Calculated properties

We ran hybrid DFT (HSE06) on one added water molecule (whole or as two hydroxyls) in amorphous In-Ga oxide (In:Ga = 1:1) (at a site beside a void where it rests at charge 0 as two hydroxyls, with O bonded to Ga at 1.87 Å, In at 2.08 Å, and O bonded to Ga at 2.03 Å, In at 2.17 Å, Fermi level at the conduction band minimum, against water vapour) (remark: a learned potential made the glass; not checked against measurements, and a related check on crystals missed; without dispersion; one site in one model) and found that its defect formation energy E^f[X^q] for q = 0 is -0.57 eV.
When the SiHI adsorbate on the Si termination of hexagonal MoSi₂(101̄1) is calculated with optB88-vdW//rev-vdW-DF2 (remark: the same calculation in rev-vdW-DF2 missed its lab check; the surface itself rearranges; some starts fell apart, so it may be short-lived), the E_form (ref. SiH₄(g), HI(g), H₂(g)) is -1.79 eV.
We ran RPBE//rev-vdW-DF2 on SiH2Cl adsorbed on Ni/Si-terminated NiSi(010) (axes b < a < c) (remark: the same calculation in rev-vdW-DF2 missed its lab check; some starts fell apart, so it may be short-lived) and found that its E_form (ref. SiH₄(g), HCl(g), H₂(g)) is -1.12 eV.
We ran DD-PBE0 on substitutional F at the O site in a-InGaZnO with In:Ga:Zn = 5:1:3 (averaged across sites, E_F at the CBM, relative to half the F₂ and half the O₂ energies) (remark: a learned potential made the glass; not checked against measurements; some sites trap no further electrons) and found that its defect formation energy E^f[X^q] for q = +1 is -0.91 eV.
We ran rev-vdW-DF2 on Co(CH₃)Cl on the (0001) surface of cobalt (remark: this method missed its lab check) and found that its energy of formation from Co(s), CH₄(g), HCl(g) and H₂(g) is -0.14 eV.
When SiCl₂CH₂CHCH₂ on Si-terminated CoSi₂(111) is calculated with RPBE//rev-vdW-DF2 (remark: the same calculation in rev-vdW-DF2 missed its lab check), the formation energy referenced to gas-phase CH₄, SiH₄, HCl and H₂ is 1.73 eV.
We ran r²SCAN+rVV10//rev-vdW-DF2 on adsorbed CH₃NC(CH₃)NCH on the Ru/Si-terminated (110) surface of CsCl-type RuSi (remark: the same calculation in rev-vdW-DF2 missed its lab check) and found that its E_form (ref. CH₄(g), NH₃(g), H₂(g)) is 5.12 eV.
We ran DD-PBE0 on amorphous InGaZnO₄ containing an O_i defect (at a site where it rests at charge 0 as a peroxide ion, with O bonded to Ga at 1.94 Å, Ga at 2.32 Å, and O bonded to Ga at 1.89 Å, Zn at 2.27 Å, Zn at 2.36 Å, Fermi level at the conduction band minimum, against ½O2) (remark: a learned potential made the glass; not checked against measurements, and a related check on crystals missed; one site in one model) and found that its defect formation energy E^f[X^q] for q = 0 is 1.12 eV and its defect formation energy E^f[X^q] for q = -2 is -1.92 eV.
When F_i in a-In-Ga-O (In:Ga = 3:1) (fluoride site in the -1 state, cation–F distances 2.02 Å (Ga), 2.22 Å (In), 2.33 Å (Ga), E_F at the CB edge, vs. ½F₂) is calculated with HSE06 (relaxed in HSE06) (remark: a learned potential made the glass; not checked against measurements; one site in one model), the defect formation energy E^f[X^q] for q = -1 is -2.20 eV.
We ran DFT (r2SCAN) on interstitial F in amorphous Ga-Zn oxide (Ga:Zn = 1:1) (at a site where it rests at charge -1 as a fluoride ion, with F bonded to Ga at 1.89 Å, Zn at 2.07 Å, Fermi level at the conduction band minimum, against ½F2) (remark: a learned potential made the glass; not checked against measurements; one site in one model) and found that its defect formation energy E^f[X^q] for q = -1 is -3.43 eV.
When OH on the (321) surface of molybdenum is calculated with RPBE//rev-vdW-DF2 (remark: the same calculation in rev-vdW-DF2 missed its lab check), the formation energy w.r.t. H₂O(g) + H₂(g) is -1.45 eV.
When atomic C adsorbed on Si-terminated MnP-type RhSi(011) (axes b < a < c) is calculated with rev-vdW-DF2 (remark: this method missed its lab check), the formation energy w.r.t. CH₄(g) + H₂(g) is 2.91 eV.